DFT results

breakdown of RuO3(OH) already adsorbed on ruthenium (0001) into RuO3* and OH* | harmonic transition-state theory on rev-vdW-DF2 (remark: this method missed its lab check on barriers) | log10 of the forward rate constant in s⁻¹ (200 °C) 11.9 | log10 of the forward rate constant in s⁻¹ (300 °C) 12.1 | log10 of the forward rate constant in s⁻¹ (400 °C) 12.3 | log10 of the backward rate constant in s⁻¹ (300 °C, per site at unit coverages) 8.0
breakdown of SiH3SiH2 already adsorbed on molybdenum (111) into SiH3* and SiH2* | harmonic transition-state theory on rev-vdW-DF2 (remark: this method missed its lab check on barriers) | log10 of the forward rate constant in s⁻¹ (200 °C) 11.1 | log10 of the forward rate constant in s⁻¹ (300 °C) 11.3 | log10 of the forward rate constant in s⁻¹ (400 °C) 11.5 | log10 of the backward rate constant in s⁻¹ (300 °C, per site at unit coverages) -5.0